First-principles data

B1 O9 Ta3 [P3] by a learned potential, which relaxed it where DFT didn't → average atomic volume at the MLIP-relaxed geometry 16.09 Å3/atom, MLFF formation energy at the MLFF-optimized geometry -2.852 eV/atom, distance to the convex hull for the structure optimised solely with a machine-learnt potential 193 meV atom⁻¹
Cl11 K2 Ta2 [I4/m] by the learned potential PET-MAD, at its own relaxed structure and not DFT's → average atomic volume at the MLIP-relaxed geometry 32.56 Å3/atom, MLFF formation energy at the MLFF-optimized geometry -1.742 eV/atom, distance to the convex hull for the structure optimised solely with a machine-learnt potential 69 meV atom⁻¹
Mn5 Na6 S8 [C2] by a learned potential, which relaxed it where DFT didn't → average atomic volume at the MLIP-relaxed geometry 23.56 Å3/atom, MLFF formation energy at the MLFF-optimized geometry -1.168 eV/atom, distance to the convex hull for the structure optimised solely with a machine-learnt potential 64 meV atom⁻¹
LaTi2Fe2O [P4/mmm] by a learned potential, which relaxed it where DFT didn't → average atomic volume at the MLIP-relaxed geometry 15.26 Å3/atom, MLFF formation energy at the MLFF-optimized geometry -0.864 eV/atom, distance to the convex hull for the structure optimised solely with a machine-learnt potential 384 meV atom⁻¹
F2 Li2 O4 P1 V1 [P21] by a learned potential, which relaxed it where DFT didn't → average atomic volume at the MLIP-relaxed geometry 10.56 Å3/atom, MLFF formation energy at the MLFF-optimized geometry -2.751 eV/atom, distance to the convex hull for the structure optimised solely with a machine-learnt potential 110 meV atom⁻¹
Ag1 Cs1 Pd1 Te2 [P4/nmm] by the learned potential PET-MAD, at its own relaxed structure and not DFT's → average atomic volume at the MLIP-relaxed geometry 30.70 Å3/atom, MLFF formation energy at the MLFF-optimized geometry -0.583 eV/atom, distance to the convex hull for the structure optimised solely with a machine-learnt potential 76 meV atom⁻¹
Pt5Al3 [P63/mcm] by a learned potential, which relaxed it where DFT didn't → average atomic volume at the MLIP-relaxed geometry 14.61 Å3/atom, MLFF formation energy at the MLFF-optimized geometry -0.757 eV/atom, distance to the convex hull for the structure optimised solely with a machine-learnt potential 166 meV atom⁻¹
LiNiB [P21/c] by a learned potential, which relaxed it where DFT didn't → average atomic volume at the MLIP-relaxed geometry 10.51 Å3/atom, MLFF formation energy at the MLFF-optimized geometry -0.302 eV/atom, distance to the convex hull for the structure optimised solely with a machine-learnt potential -55 meV atom⁻¹